V_O near the a-Al2O3/a-InGaZn4O7 interface (z = 5.1 Å into a-Al2O3 (z = 0 at interface 2), bonding neighbors: 3 Al) was studied in HSE06 (remark: one site in one model; this method missed its lab check), where its isotropic Al-27 hyperfine coupling of the atom with the most spin (charge state +1) equals 669.2 MHz. a single O vacancy near where Al2O3 meets the As-terminated (001) face of In0.5Ga0.5As (5.2 Å into the amorphous Al2O3 from interface 1, the upper As-terminated (001) face of In0.5Ga0.5As against Al2O3, at a site bonded to 3 Al) was studied in HSE06 (remark: one site in one model; this method missed its lab check), where its isotropic Al-27 hyperfine coupling of the atom with the most spin (charge state +1) equals 380.4 MHz. an O vacancy near the interface of Al2O3 on GaN(0001) (3.8 Å into the amorphous Al2O3 from interface 2, the N face, (000-1), of GaN against Al2O3, at a site bonded to 4 Al) was studied in HSE06 (remark: one site in one model; this method missed its lab check), where its isotropic Al-27 hyperfine coupling of the atom with the most spin (charge state +1) equals 216.9 MHz. Within HSE06, an O vacancy plus 2 extra H atoms near the interface between (001)-oriented bixbyite In2O3 and an amorphous Al2O3 overlayer (0.0 Å past interface 1 into the bixbyite In2O3) (remark: one site in one model; the passivant doesn't stay bonded at the defect; its depth differs with its charge; this method missed its lab check) is found to have an isotropic Al-27 hyperfine coupling of the atom with the most spin (charge state +3) of 266.8 MHz. Within HSE06, V_O near the a-HfO2/a-Al2O3 interface (z = 5.1 Å into a-Al2O3 (z = 0 at interface 2), bonding neighbors: 3 Al) (remark: one site in one model; this method missed its lab check) is found to have an isotropic Al-27 hyperfine coupling of the atom with the most spin (charge state +1) of 627.4 MHz. near-interfacial V_O defect containing 2 added H atoms, a-Al2O3 on a-SiO2 (within non-crystalline Al2O3, 0.6 Å from interface no. 1) was studied in HSE06 (remark: one site in one model; this method missed its lab check), where its isotropic Al-27 hyperfine coupling of the atom with the most spin (charge state +1) equals 735.3 MHz. an oxygen vacancy (V_O) in the vicinity of the β-Ga2O3(-201)/amorphous Al2O3 interface (z = 2.6 Å into a-Al2O3 (z = 0 at interface 2), bonding neighbors: 3 Al) was studied in HSE06 (remark: one site in one model; this method missed its lab check), where its isotropic Al-27 hyperfine coupling of the atom with the most spin (charge state +1) equals 324.0 MHz. V_O near the a-ZrO2/a-Al2O3 interface (a-Al2O3 side, 0.9 Å from interface 1, local coordination 2 Al + 1 Zr) was studied in HSE06 (remark: one site in one model; this method missed its lab check), where its isotropic Al-27 hyperfine coupling of the atom with the most spin (charge state +1) equals 966.7 MHz. Within HSE06, V_O near the a-Al2O3/a-InGa3Zn2O8 interface (z = 3.2 Å into a-Al2O3 (z = 0 at interface 1), bonding neighbors: 4 Al) (remark: one site in one model; this method missed its lab check) is found to have an isotropic Al-27 hyperfine coupling of the atom with the most spin (charge state +1) of 237.9 MHz.